We ran GW (G₀W₀@PBEsol) on Mg3Sb2 [P-3m1] (-1.5% biaxial strain in the (0001) plane) and found that its theoretical E_g is 0.64 eV. In experiments on unstrained Mg3Sb2 (hexagonal, P-3m1), the band gap is 0.82 eV.
We ran DFT (PBEsol) on Pb6SSe2Te3 [C2/m] (+3.6% biaxial strain in the (001) plane, other dimensions held) (remark: doubtful) and found that its m_h* (harmonic average over directions) is 0.140 m_0.
We ran r²SCAN+rVV10 on MgSn2ZnO4 [P4mm] and found that its lattice parameter a is 3.845 Å, its c is 7.804 Å, its ρ is 5.630 g/cm³ and its mean distance to the closest neighbouring atom is 2.050 Å.
When WMo2VS8 [Pmm2] is calculated with PBE+D3(BJ), the lattice parameter a is 3.150 Å, the b is 11.86 Å, the c is 5.462 Å, the ρ is 5.559 g/cm³, the mean distance to the closest neighbouring atom is 2.378 Å and the shortest S–X distance (X in the first shell) is 2.342 Å.
When Y2ScAlN4 [R-3m] (R3m order with 40% unlike pairs) is calculated with PET-OMat-S+D3(BJ) (machine-learned potential), the ΔE relative to the R3m ordered structure (20% unlike pairs) is -6.576 meV atom⁻¹.
When wurtzite AlAs [P6_3mc] (+1.5% biaxial strain in the (0001) plane) is calculated with GW (G₀W₀@PBE), the theoretical E_g is 2.24 eV. Measurements on unstrained AlAs (zincblende, F-43m) find a band gap of 2.15 eV (298 K).
When CoO [P42/mmc] is calculated with DFT (PBEsol), the theoretical E_g is 0.00 eV.
When SnSi3C4 [Amm2] is calculated with DFT (PBEsol), the formation energy from the elements is 0.09 eV/atom.
We ran DFT (PBE) on SnSi2Ge3 [I-4m2] (-0.75% biaxial strain in the (001) plane) and found that its total energy per atom referenced to zero strain is 1.042 meV atom⁻¹ and its mean in-plane stress (negative in compression) is -0.919 GPa.
When CdSc2O4 [I-4] (at 4 GPa) is calculated with DFT (PBE), the electron effective mass is 0.58 m_0.
When ZrTiO4 [I-4m2] (-1% biaxial strain in the (001) plane) is calculated with DFT (PBE), the total energy per atom referenced to zero strain is 1.955 meV atom⁻¹ and the mean in-plane stress (negative in compression) is -2.346 GPa.
When MgZn2O3 [I-4m2] (+1% biaxial strain in the (100) plane, other dimensions held) is calculated with rigid-ion Morse (force field), the total energy per atom referenced to zero strain is 2.275 meV atom⁻¹ and the mean in-plane stress (negative in compression) is 3.021 GPa.